- PdSe$_2$ (Pbca), neutral Se monovacancy, 24-atom cell, Se-rich: MACE-MPA-0 (machine-learned potential) (remark: doubtful: it includes the strain energy of another functional's geometry) ΔE$_f$ 0.73 eV
- In$_2$BAs$_3$ (P3m1), neutral As monovacancy (next to 1 B), under +3% of biaxial strain in the (0001) plane (on the ordered crystal's own axes), 24-atom cell, from the pure elements: PBE ΔE$_f$ 1.89 eV